Calculated properties

With r²SCAN+rVV10, we obtain for the YSb(100)/MgO(100) interface (remark: this method failed a lab check: work of separation) an interfacial work of separation of 0.51 J/m². With r²SCAN+rVV10, we obtain for the CuScO2(10-10)/GaSe(0001) [P63/mmc] interface an interfacial work of separation of 0.33 J/m², a minimum distance across the interface d_min of 3.13 Å and an interface dipole of 0.02 eV.